Calculated properties

Crystal; Case; Functional; Nearest-neighbour distance d_NN of P (neighbour: In), charge 0 [Å]; Displacement of P from the lattice site in charge state 0 [Å]
γ-indium(II) selenide; P_Se center, 3a site, CN = 3 (In), d_avg = 2.65 Å; HSE06; 2.51; 0.05
indium mononitride; P_N center; DD-RSH-CAM; 2.42; 0.04